Computed values

Within r2SCAN on r2SCAN+rVV10 geometries, a C atom (bonded to H, O and C) of intact adsorbed MeCHO on dehydrated amorphous SiO2 with strained, exposed Si sites and 1.4 free OH/nm² (adsorbed at an areal density of 0.69/nm²) (remark: one small patch, and a learned potential made the glass; the surface is metastable, as it has a lower form; at best metastable, as a reacted form is lower; less sure, as electrons probably drifted into a level that the hole pulls down) is found to have a Bader atomic charge q(C) in the core-hole final state, hole charge counted of -0.11 e and a change in adsorbate Bader electron population from the ground state to the core-hole state (overestimates electron transfer) of 0.61.
A C atom (bonded to 3 H and N; one of 6 alike) of intact adsorbed Al(NMe2)3 on bare Ru(0001) (coverage 0.99 per nm²) was studied in r2SCAN on r2SCAN+rVV10 geometries, where its net Bader charge of the carbon atom in the ground state equals 0.31 e, its Bader atomic charge q(C) in the core-hole final state, hole charge counted equals -0.79 e and its change in adsorbate Bader electron population from the ground state to the core-hole state (overestimates electron transfer) equals 0.54.